First-principles data

| Formula | Symmetry | Method | net spin moment [μB per atom] |
|---|---|---|---|
| Ti2Cu3 | I4/mmm | v2-sregTM | 0.22 |